Computed values

* cyclo[CCH(O)CHCHCH]_ad + O_ad → cyclo[CCCH(O)CHCH]_ad + OH_ad on the (101̄5) surface of Ru: RPBE//rev-vdW-DF2 activation barrier from reactants adsorbed at infinite separation 1.71 eV